1. the gas-phase dissociative ionization e⁻ + VF → V⁺ + F + 2 e⁻: ωB97M-V//ωB97X-D3(BJ) (remark: not checked against measurements) thermochemical reaction threshold ΔE(0 K) 12.18 eV